Simulation summary

- Fe2Co (P-3m1): r²SCAN formation energy -0.12 eV per atom
- orthorhombic Eu2ReC3H (Immm): r²SCAN formation energy 0.16 eV per atom